Calculated properties

Within LAK, NaSbTe2 [P1] (P1 order with 58% unlike pairs) (remark: doubtful: it includes the strain energy of another functional's geometry) is found to have an energy of formation of -0.5 eV/atom.